formula & system & theory & remark & result \\
\hline
a-InGaZnO (In:Ga:Zn = 1:1:2) & Ga atom (bonded to 4 O; 3.83 Å from the defect) at an O vacancy (charge 0; the missing O was bonded to 1 Ga and 3 Zn; nearest metals Ga at 1.4 Å, Zn at 1.7 Å, Zn at 2.0 Å, Zn at 2.2 Å and In at 2.9 Å) & r²SCAN & not checked against measurements; a learned potential made the glass; with the core hole its sign may differ & Ga 1s XPS binding energy shift (initial-state approximation) referenced to the mean of all Ga sites in the defect-free film -0.03 eV; initial-state ΔBE(Ga 1s) vs. the same atom without the defect 0.00 eV \\
the reaction SiH3SiH* → SiH3* + SiH* on Si-terminated IrSi(011) (axes b < a < c) & - & harmonic transition-state theory on rev-vdW-DF2 & this method missed its lab check on barriers & base-10 logarithm of the forward reaction rate constant in s⁻¹ at 200 °C 6.0; base-10 logarithm of the forward reaction rate constant in s⁻¹ at 300 °C 7.1; base-10 logarithm of the forward reaction rate constant in s⁻¹ at 400 °C 7.9; log10 of the reverse rate constant in s⁻¹ at 300 °C, per site at unit coverages 0.1 \\